DFT results

r²SCAN predicts that CuMg4O5 (#12) (at 300 K) has a κph ∥ a of 15 W m-1 K-1, a κL,b of 18 W m-1 K-1 and a lattice thermal conductivity along [001] of 19 W m-1 K-1.